W₃NbS₃Se₅ in Pm, neutral Nbᵢ center, 24-site supercell, all Δμ = 0 relative to the elemental phases | HSE06 hybrid DFT (remark: doubtful: it includes the strain energy of another functional's geometry) | formation energy E_f: 0.97 eV
niobium diselenide (NbSe₂) in P-6m2 | DFT (PBEsol) | mean density of states in a window of roughly ±0.4 eV centred on E_F: 0.750 states/eV per atom
Cu₃AgLa₂As₄ in C222, Ge_As center (site 2 of 3), 1 out of 12 | DFT (PBEsol) | mean density of states in a window of roughly ±0.4 eV centred on E_F: 0.226 states/eV per atom
SnP₂O₆F₂ in P-3, As_P center, 1 out of 6 | DD-r²SCANH | calculated widest gap in the density of states around E_F: 8.845 eV | calculated HOMO-LUMO energy gap ΔE_HL: 8.845 eV
InTi₄GeC₂ in P-6m2 | r²SCAN+SOC (remark: doubtful: it includes the strain energy of another functional's geometry) | formation enthalpy: -0.88 eV/atom
6R-tantalum(IV) sulfide, I_S center (site 1 of 4), 25% I substitution | LAK | mean density of states in a window of roughly ±0.4 eV centred on E_F: 0.514 states/eV per atom
Y₄SeS₂ in R-3m, (10-11) facet, 6.6 Å slab | HSE06 hybrid DFT | work function: 3.39 eV
SrInP in P4/nmm, (100) surface, 10.7 Å film | r2SCAN meta-GGA | mean nearest-neighbor separation: 2.641 angstrom | slab thickness between the outermost nuclei: 8.727 angstrom | shortest interatomic distance: 2.404 angstrom
LaPtAs in I41md, (110) surface, 4.5 Å film | DFT (PBEsol) | calculated energy band gap: 0.00 eV
CdCrF6 in R-3, Ag substituting for Cd, 1 in 4 | r2SCAN meta-GGA (remark: doubtful) | calculated widest gap in the density of states around E_F: 1.138 eV
AlIn₄PSb₄ in R3m, neutral P_In center (site 2 of 4), 30-site supercell, all Δμ = 0 relative to the elemental phases | HSE06 hybrid DFT (remark: doubtful: it includes the strain energy of another functional's geometry) | formation energy E_f: 2.69 eV
Al₁₆Ir₇Ti₆ in Fm-3m, Na_Ti center, 1 out of 6 | DFT (PBEsol) | substitution energy E_sub: 2.13 eV
Ni₂PtFe in I-4m2, (100) facet, 3.6 Å slab | PBEsol+DMFT | largest lasting magnetic moment of any d shell in the paramagnetic regime: 2.901 μ_B | highest instantaneous on-site magnetic moment of the d electrons: 3.007 μ_B
FeNi2GeO6 in R3, neutral Fe vacancy, 40-atom cell | MS1 | mean density of states in a window of roughly ±0.4 eV centred on E_F: 0.128 states/eV per atom | spin polarization ratio near the Fermi energy: 78.63 % | total magnetic moment per cell: 24 μ_B | largest atomic spin magnetic moment: 4.100 μ_B
Sn₂SiGeS₄Se₄ in P-1 | HSE12 (remark: doubtful: it includes the strain energy of another functional's geometry) | mixing energy relative to SnGeS₂Se₂ and SnSiS₂Se₂ in the C2/m structure: -1.196 meV atom⁻¹
Ta5Nb3O12 in P1 | HSE06 hybrid DFT | average distance d_avg from Ta to the 5 nearest atoms: 2.080 angstrom